Calculated properties

optB88-vdW//rev-vdW-DF2 predicts that adsorbed Ir(CH2CHCH2)2(CH2CHCH) on Al/Ir-terminated IrAl(110) (remark: the same calculation in rev-vdW-DF2 missed its lab check) has a formation energy (against Ir(s), CH4(g) and H2(g)) of 8.13 eV.

r2SCAN+rVV10//rev-vdW-DF2 predicts that Ti(cyclo[CCHCHCHCH])(CH3)2Cp adsorbed on Si-terminated C54-TiSi2(111) (remark: the same calculation in rev-vdW-DF2 missed its lab check) has a formation energy (against Ti(s), CH4(g) and H2(g)) of 12.04 eV.

rev-vdW-DF2 predicts that SiFI2 on the Si-terminated (111) surface of CoSi2 (remark: this method missed its lab check) has a formation energy (against HF(g), SiH4(g), HI(g) and H2(g)) of -3.81 eV.

DD-PBE0 predicts that F on O's site in amorphous In-Ga-Zn oxide (In:Ga:Zn = 2:3:1) (mean over sites, Fermi level at the conduction band minimum, against ½F2 and ½O2) (remark: a learned potential made the glass; not checked against measurements) has a formation energy (charge +1) of -0.22 eV.

HISS predicts that one F atom replacing one O atom in amorphous In-Ga-Zn oxide (In:Ga:Zn atomic ratio 3:2:1) (at an O site originally bonded to Ga at 1.98 Å, Ga at 2.11 Å, In at 2.12 Å, In at 2.19 Å, Fermi level at the conduction band minimum, against ½F2 and ½O2) (remark: a learned potential made the glass; not checked against measurements; one site in one model) has a formation energy (charge +1) of -0.60 eV.

rev-vdW-DF2 predicts that Ni(tmeda)(C2H4)Cl adsorbed on Al/Ni-terminated NiAl(110) (tmeda: tetramethylethylenediamine) (remark: this method missed its lab check; a bond is so stretched that an adsorbate may be little more than its pieces; some starts fell apart, so it may be short-lived) has a formation energy (against Ni(s), CH4(g), NH3(g), HCl(g) and H2(g)) of 5.81 eV.

rev-vdW-DF2 gives CH3CHC(O)CHCHCHC adsorbed on the Ir(111) surface (remark: this method missed its lab check) a formation energy (against CH4(g), H2O(g) and H2(g)) of 5.95 eV.

r2SCAN+rVV10//rev-vdW-DF2 predicts that ring-C5 adsorbed on Rh(111) (ring-C5: a ring of bare carbon atoms) (remark: the same calculation in rev-vdW-DF2 missed its lab check; the slab's lower magnetic state isn't used) has a formation energy (against CH4(g) and H2(g)) of 10.87 eV.

r2SCAN+rVV10//rev-vdW-DF2 gives Ta(CH3)2NCl2 adsorbed on the nitrogen-terminated (10-11) face of epsilon-phase TaN (remark: the same calculation in rev-vdW-DF2 missed its lab check; some starts fell apart, so it may be short-lived) a formation energy (against Ta(s), CH4(g), HCl(g), NH3(g) and H2(g)) of -4.94 eV.

DD-PBE0 predicts that an interstitial O2 molecule in a-GaZnO with Ga:Zn = 1:5 (at a site beside a void where it rests at charge 0 as a triplet O2 molecule, with O bonded to Zn at 2.29 Å, and O bonded to Zn at 2.44 Å, Fermi level at the conduction band minimum, against O2 gas) (remark: a learned potential made the glass; not checked against measurements, and a related check on crystals missed; without dispersion; one site in one model) has a formation energy (charge 0) of 1.32 eV and a formation energy (charge -1) of 0.01 eV.

optB88-vdW//rev-vdW-DF2 gives AlClF on the Al-terminated (110) surface of Al3Ti (remark: the same calculation in rev-vdW-DF2 missed its lab check) a formation energy (against Al(s), HCl(g), HF(g) and H2(g)) of -3.89 eV.

optB88-vdW//rev-vdW-DF2 gives RuO3(OH) adsorbed on the Ru(0001) surface (remark: the same calculation in rev-vdW-DF2 missed its lab check; some starts fell apart, so it may be short-lived) a formation energy (against Ru(s), H2O(g) and H2(g)) of 0.72 eV.